PtZr2Si2 in P4/mbm, tetragonal, gold atom occupying a platinum lattice site (Au_{Pt}), 1 in 6 | BEEF-vdW | substitutional energy: 1.5 eV